Calculated properties

Compound	Symmetry	System	Method	Remark	Result
HfZrTaS6	-	sheet, +1.2% biaxial strain in its plane	r²SCAN+rVV10	-	N(E) within ~0.2 eV of EF 0.365 states/eV per atom
tetragonal Bi₂Cu₂YTe₂O₄	I4/mmm, no. 139	-	r²SCAN+D3(BJ)	-	length of lattice vector a 3.894 Å; c-axis length 26.10 Å; density 7.997 g cm⁻³; mean NN distance 2.379 Å
monoclinic Ba₂SiTeSe₃	P2₁/m, no. 11	-	OFR2	doubtful: it includes the strain energy of another functional's geometry	formation energy from the elements -1.5 eV/atom
orthorhombic B₅Al₃PSb₇	Pmm2, no. 25	-	GGA-PBEsol	-	volume per atom 21 A^3/atom
monoclinic SnGe₄Si₇	Cm, no. 8	-	PET-OMat-S (machine-learned potential)	-	formation energy from the elements 0.1 eV/atom
ZrMoSe2Te2	P2/m	-	HSE06 hybrid DFT	-	N(E) within ~0.2 eV of EF 0.290 states/eV per atom; spin polarization near the Fermi level 34.08 %; largest single-site spin moment (m_max) 1.517 Bohr magnetons
orthorhombic PbGe₃S₄	Pmmm, no. 47	-	DFT-LDA	-	N(E) within ~0.2 eV of EF 0.018 states/eV per atom
tetragonal Sr₂Ca₂AsBiO	I4mm, no. 107	on the lattice of Sr2Ca2SbBiO	DFT-LDA	-	calculated bandgap 1.1 eV
orthorhombic AgRuW₂	Pmm2, no. 25	at 4 GPa	MACE-MPA-0 (machine-learned potential)	-	volume per atom 15 A^3/atom
monoclinic Hg₇CdTe₈	C2/m, no. 12	at 1 GPa	PET-MAD-S 1.6 (machine-learned potential)	-	volume per atom 29 A^3/atom
Cu8Ga	I4/mmm	-	r2SCAN meta-GGA	-	N(E) within ~0.2 eV of EF 0.288 states/eV per atom
tetragonal Ni₂LaN₄	I4₁/a, no. 88	-	GGA-PBEsol	-	formation energy from the elements 0.2 eV/atom